DFT results

Within r2SCAN+rVV10, a surface Mo atom (bonded to O and 9 Mo, and to N and F of the adsorbate; 1.0 Å below the adsorbate-free surface's top heavy atom) beside reacted NF3 (split into N (on Mo) and 3 × F (on Mo)) on Mo(110) with one threefold-site O atom per two top-layer Mo atoms (2×1 periodicity) (coverage 0.89 × 10¹⁴ cm⁻²) (remark: other products may be lower) is found to have a bond length Mo-O of 1.96 Å, a shortest bond length Mo-Mo of 2.56 Å, a longest bond length Mo-Mo of 3.34 Å, a bond length Mo-N (to the adsorbate) of 1.92 Å and a bond length Mo-F (to the adsorbate) of 2.09 Å.

Within r2SCAN-D4//ωB97X-D3(BJ), the reaction NOI(g) + e⁻ → NO⁻(g) + I(g) (remark: not checked against measurements) is found to have a thermochemical threshold energy at 0 K of 0.70 eV.

atomic N adsorbed on bare C54-TiSi2(001) (coverage 0.64 per nm²) was studied in RPBE (remark: not checked against measurements; may include a relaxation of the slab itself; the thin slab distorts; the surface is metastable, as it has a lower form), where its adsorption energy (negative if bound) equals -6.35 eV and its adsorption energy (against half a free N2 molecule) equals -1.29 eV.

ZrO$_{2}$ (polar orthorhombic, No. 29) doped with In and Ta on 3.12% and 3.12% of the cation sites respectively (unstressed, disorder represented by a single Zr$_{30}$InTaO$_{64}$ quasirandom cell) was studied in HSE06 (remark: not checked against measurements), where its mean optical permittivity equals 4.69.

an isolated slab with 2 metal-atom layers built from bulk antipolar Pbca HfO$_{2}$ in the (001) orientation (clean slab, indexed to a 10.0 × 5.2 × 5.0 Å bulk cell) was studied in r2SCAN+rVV10 (remark: not checked against measurements), where its energy of the crystal that it was cut from relative to the bulk monoclinic (P21/c) phase equals 24.0 meV per cation.

Within PBE0-D3(BJ)/SMD//B3LYP-D4 with no outer waters, the reaction [Zn(H$_{2}$O)$_{6}$]²⁺ + C$_{6}$H$_{5}$O$_{3}$⁻ ⇌ [Zn(C$_{6}$H$_{5}$O$_{3}$)(H$_{2}$O)$_{4}$]⁺ + 2 H$_{2}$O in aqueous solution (ligand, in any protonation state: maltolate) (remark: the same calculation in ωB97M-V/SMD missed its lab check; the method's mean absolute error on like measurements is 8.8 log units) is found to have a log10 of the binding constant at 25 °C of 14.7.

Within HISS, V_O with added N near the a-Al$_{2}$O$_{3}$/a-InGaZn$_{4}$O$_{7}$ interface (distance from interface 2 into the amorphous InGaZn$_{4}$O$_{7}$: 0.2 Å) (remark: one site in one model; shallow levels aren't counted; includes a wider rearrangement of the stack) is found to have a stable charge with the Fermi level at the VBM of amorphous InGaZn4O7 of 3 e and a stable charge with the Fermi level at the CBM of amorphous InGaZn4O7 of -1 e.

A Ga atom (bonded to 6 O at 1.92 to 2.33 Å) in amorphous indium gallium zinc oxide with an atomic ratio of In:Ga:Zn = 1:2:1 (non-defective cell, melt-quench realization 1) was studied in HSE06 on r2SCAN geometries (remark: such values missed their lab check; a learned potential made the glass), where its quadrupole coupling C_Q of ⁷¹Ga equals 20.6 MHz.

SiMe3(OMe) adsorbed on bare Cu(111) (molecular adsorption, coverage 1.14 nm⁻²) was studied in r2SCAN+rVV10 in VASP (remark: this method missed its lab check), where its adsorption energy (negative if bound) equals -0.70 eV.

Within r²SCAN, Si substituting for Mo at the coincidence interface of tetragonal MoSi2(110) with N-terminated wurtzite AlN(000-1) (ground-state site, one antisite per 0.71 nm² of interface, 4:9 surface-cell match, rotation angle 0.1°, AlN under -2.8% and -3.1% in-plane strain) (remark: an idealized interface, with no sites tried inside the AlN) is found to have a shortest Si-N distance from the antisite atom of 1.79 Å, a shortest Si-Si distance from the antisite atom of 2.46 Å, a Bader charge of the Si antisite atom of 0.70 e and a Voronoi volume of the Si antisite atom of 12.3 Å³.

Within LAK on r2SCAN geometries, β-Ga$_{2}$O$_{3}$ (space group C2/m) doped with 6.3×10²⁰ cm⁻³ Hf substituting for 1.67% of the Ga (r2SCAN cell dimensions of the dopant-free crystal, periodic neutral dopants on 6-coordinate sites with O ligands, spin-orbit effects excluded) (remark: not checked against measurements) is found to have a Fermi level above the conduction band edge of 0.808 eV.

4H-SiC (P63mc) with Sn on 6.25% of the C sites (3.0×10²¹ cm⁻³) (periodic array of neutral dopants, site beside 4 Si (hexagonal), at the undoped r2SCAN lattice, site symmetry 3m, no spin-orbit coupling) was studied in LAK on r2SCAN geometries (remark: not checked against measurements; another form is close in energy, and other methods may prefer it; the doped cell is a semimetal), where its theoretical mean energy of the second-lowest impurity band in the gap (above the valence band edge) equals 1.22 eV, its theoretical bottom of the second-lowest impurity band in the gap (above the valence band edge) equals 0.81 eV, its theoretical top of the second-lowest impurity band in the gap (above the valence band edge) equals 1.64 eV, its filling of the second-lowest impurity band in the gap equals 100 %, its share on Sn of the second-lowest impurity band in the gap equals 34 % and its share on Sn's neighbors of the second-lowest impurity band in the gap equals 21 %.

Within B2GP-PLYP-D3(BJ)//ωB97X-D3(BJ), gaseous GaCl2I (name: dichloroiodogallium) is found to have a vertical ionization energy of 10.23 eV.

The reaction SiMe3Cl → SiC3H9* + Cl* (SiMe3Cl = chlorotrimethylsilane) on bare W(110) (1.13 nm² cell) was studied in r2SCAN+rVV10, where its Si-Cl distance at the transition state (a bond that the reaction breaks) equals 2.48 Å and its lower bound on the transition state's imaginary frequency equals 165 cm-1.

An N atom (in C6H18HfN3; bonded to 2 C and Hf) of the adsorbed product of the step Hf(NMe2)4 → Hf(NMe2)3* + NMe2* on bare, unpassivated (101) surface of the anatase polymorph of TiO$_{2}$ (coverage 0.86 × 10¹⁴ cm⁻²) was studied in r2SCAN ΔSCF on r2SCAN+rVV10 geometries (remark: its lab check passed, but had no case like this; the product may have lower forms), where its core-level N 1s binding energy (from the vacuum level of the adsorbate-free surface, calibrated to one measured line) equals 403.30 eV.

the gas-phase dissociative electron attachment e⁻ + HfCl4(PMe3) → HfCl3(PMe3)⁻ + Cl was studied in PBE0-D3(BJ)//ωB97X-D3(BJ) (remark: not checked against measurements; a ground state's spin is unsure), where its thermochemical threshold energy at 0 K equals 4.43 eV.

Within optB88-vdW//rev-vdW-DF2, CH$_{3}$C(O)CHCHCHCH* dissociation to CH$_{2}$C(O)CHCHCHCH* + H* at the (111) surface of rhodium (remark: not checked against measurements) is found to have a reaction energy (each species adsorbed separately) of -0.20 eV.

Within r²SCAN, an O atom (bonded to 1 In, 2 Ga and 1 Zn; 2.75 Å from the defect) at interstitial H (charge -1; as H on metal; nearest metals Ga at 1.6 Å, Ga at 2.6 Å, In at 2.7 Å, Zn at 2.9 Å and Ga at 3.0 Å) in InGaZnO$_{4}$ (amorphous) (remark: such values missed their lab check; a learned potential made the glass; usually not the lowest form at this charge) is found to have a quadrupole coupling C_Q of ¹⁷O of 2.32 MHz and a field-gradient asymmetry η of 0.60.

the gas-phase dissociation Hf(EtCp)(NMe2)3⁺ → Hf(EtCp)(NMe2)2 + NMe2⁺ was studied in ωB97M-V//ωB97X-D3(BJ) (remark: not checked against measurements; a ground state's spin is unsure; the ion is taken intact, though it has a lower isomer), where its dissociation energy at 0 K equals 6.05 eV.

N-site O at an a+c mixed threading dislocation (TMD) in gallium mononitride (space group P6$_{3}$mc) (b = 1/3⟨11-23⟩, line direction [0001], slip plane (1$\bar{1}$00), lowest-energy core found, one defect every 10.4 Å along the line) was studied in r²SCAN, where its distance from O to its nearest atom (at the core, charge +1) equals 1.85 Å, its Löwdin charge of O (at the core, charge +1) equals -0.71 e, its distance of its best site from the core's centre (charge +1) equals 4.5 Å and its excess Voronoi volume of its best site in the clean core (charge +1) equals 3.2 %.

the exit-channel complex of the gas-phase GeCl$_{4}$ + AlI$_{3}$ → GeCl$_{3}$I + AlClI$_{2}$ ligand exchange (S = 0) was studied in ωB97X-D3(BJ), where its Al-Cl distance (bond that the reaction forms) equals 2.10 Å and its Al-Cl Mayer bond order (bond that the reaction forms) equals 1.16.

Within rev-vdW-DF2, the reaction Pt(CH3)2(cod)* → Pt(CH2)(CH3)(cod)* + H* on Si-terminated PtSi(011) (axes b < a < c) (cod: 1,5-cyclooctadiene) (remark: it probably has a faster way to split) is found to have a C-H distance in the transition state (breaking bond) of 2.02 Å, a magnitude of the transition state's imaginary frequency (rigid slab) of 472 cm-1, a net Bader charge on the adsorbate in the transition state of -1.50 e and a zero-point correction to the forward barrier of -0.17 eV.

the gas-phase dissociative electron attachment e⁻ + HfCl4(SMe2) → HfCl3(SMe2) + Cl⁻ was studied in r2SCAN-D4//ωB97X-D3(BJ) (remark: not checked against measurements), where its thermochemical threshold energy at 0 K equals 1.53 eV.

Within ωB97X-D3(BJ), gaseous Ag(OH) (name: hydroxosilver) is found to have a harmonic wavenumber (mode 1 of 3 in ascending order) of 517 cm-1, a harmonic wavenumber (mode 2 of 3 in ascending order) of 754 cm-1 and a harmonic wavenumber (mode 3 of 3 in ascending order) of 3877 cm-1.